Formula & Symmetry & System & Functional & Remark & Result \\
\hline
Cd2HgS3 & Cmc2_1 & lithium substitutional on mercury & r2SCAN+rVV10 with HSE06 band edges & further charges may be stable & transition level above valence band (+1/-1) 0.07 eV; transition level below conduction band (+1/-1) 1.54 eV \\
Tl2SiS3 & P-1 & self-trapped electron & r2SCAN+rVV10 & no self-trapped carrier was found & trapping energy 0.00 eV \\
TiW3 & P4/mmm & (100) surface, ending in 2 W over TiW & r2SCAN & - & work function 4.99 eV \\
Sr6BiAlB6O18 & R-3 & neutral oxygen vacancy defect, 18f (0.03, 0.87, 0.16), under oxygen-rich growth conditions & r2SCAN & - & unrelaxed formation energy 5.94 eV; change of net moment 0.0 μB \\
ZnAs2 & P43212 & O on As's site, site 8b at 0.0 0.98 0.87, in the growth that favours it most & r2SCAN with HSE06 band edges & - & formation energy with Fermi level at valence band top (charge +1) 1.74 eV; formation energy with Fermi level at valence band top (charge 0) 2.37 eV; formation energy with Fermi level at valence band top (charge -1) 3.26 eV \\
rhombohedral Al4C3 & R-3m & silicon substitutional on carbon, under growth conditions most conducive to the defect, on the 3a site at (0, 0, 0) & r2SCAN with HSE06 band edges & - & formation energy with Fermi level at valence band top (charge +2) 2.25 eV; formation energy with Fermi level at valence band top (charge +1) 1.74 eV; formation energy with Fermi level at valence band top (charge 0) 1.48 eV \\
Hf2Ba3O7 & I4/mmm & interstitial oxygen, at the allowed chemical potentials that minimize its formation energy & r2SCAN with HSE06 band edges & - & formation energy with Fermi level in mid gap 1.43 eV \\
wurtzite AlN & P63mc & Be on Al's site next to C on N's site & HSE06 & shallow levels aren't counted & lowest stable charge -2 e \\
R-Nb2O5 & - & lithium interstitial defect, at the allowed chemical potentials that minimize its formation energy & r2SCAN with HSE06 band edges & - & formation energy with Fermi level in mid gap -0.69 eV \\
alpha-NdB3O6 & - & carbon substitutional on oxygen, 8f site at (0.1, 0.31, 0.99) & HSE06 & further charges may be stable; 4f levels left out & transition level above valence band (+4/+2) 1.55 eV; transition level below conduction band (+4/+2) 5.83 eV; transition level above valence band (+2/0) 2.93 eV; transition level below conduction band (+2/0) 4.45 eV; transition level above valence band (0/-1) 3.39 eV; transition level below conduction band (0/-1) 3.99 eV \\
Bi3Zn2Ca2 & C2/m & (10-1) surface plane, outermost layer Zn, subsurface CaBi2 & r2SCAN+rVV10 & - & work function 3.59 eV \\
Mn3Ni2O8 & C2/m & (100) surface plane, outermost layer Ni, subsurface 4 O, from the bulk band edges & r2SCAN+U & - & electron affinity 4.01 eV \\
CuYO3 & Pnma & (110) surface plane, outermost layer a half layer of O, subsurface a half layer of O and Y & r2SCAN & - & outer atoms move out from slab middle (O) -0.21 Å \\
Sc7Ge2Te2 & Imm2 & (010) surface plane, outermost layer Sc, subsurface Sc and Sc & r2SCAN & - & work function 3.43 eV \\
Pt3Ge2 & Pnma & (010) surface plane, outermost layer Ge, subsurface 2 Pt & r2SCAN & - & outer atoms move out from slab middle (Ge) -0.17 Å \\
Y4PdAg2Ga & R-3m & (0001) surface, ending in Ag over Y & r2SCAN & - & work function 3.52 eV \\